Computed values

compound, symmetry, system, theory, remark, result
Nb1 Pd1 Si1, Pnma, "Au-for-Pd substitution, site fraction 1/8", DFT-PBEsol, -, DOS within ~0.4 eV of E_F 0.560 states/eV per atom
ordered Hf0.5Ti0.5Br3, P-31m, "neutral H interstitial, supercell of 24 atoms", r²SCAN+D3(BJ), doubtful, DOS within ~0.4 eV of E_F 0.221 states/eV per atom
Cu3 O5 Sr2, Cmmm, "Br-for-O substitution (site 1 of 3), with 20% bromine", hybrid DFT (HSE06), -, DOS within ~0.4 eV of E_F 0.120 states/eV per atom
Pd2 Sc2 Sn1, R-3m, "neutral Sn vacancy defect, supercell of 35 atoms", r²SCAN+D3(BJ)-ATM, -, DOS within ~0.4 eV of E_F 0.381 states/eV per atom
In1 Ni3, P63/mmc, -, DFT (LDA), -, DOS within ~0.4 eV of E_F 1.234 states/eV per atom; spin polarization ratio near the Fermi energy -15.53 %; maximum site-projected spin moment 0.154 μ_B
ordered Hf0.5Zr1.5Pd, P4mm, "Pt-for-Pd substitution (next to 8 Zr), site fraction 1/8", DFT-PBEsol, -, DOS within ~0.4 eV of E_F 0.682 states/eV per atom
Al2 Ga2 Mg1, I4/mmm, -, r²SCAN+SOC, doubtful, DOS within ~0.4 eV of E_F 0.252 states/eV per atom
Mo2 S5 Se3 Ti2, P3m1, -, optPBE-vdW, -, DOS within ~0.4 eV of E_F 0.290 states/eV per atom